Calculated properties

crystal & symmetry & method & remark & lattice parameter c [Å] \\
\hline
Ru4N3 & No. 139 & PBEsol & doubtful & 8.817 \\